First-principles data

Hf4Co7Si6 (space group Im-3m) | r²SCAN | magnetisation: 0.044 T | spin polarisation at Fermi level: 57 %
orthorhombic MnAu2Zn8 (space group #71) | r²SCAN | magnetisation: 0.24 T | spin polarisation at Fermi level: -14 %
monoclinic K2PuO3 (space group #12) | r²SCAN+U | magnetisation: 0.45 T
rhombohedral CdRhF6 (space group #148) | r²SCAN | magnetisation: 0.11 T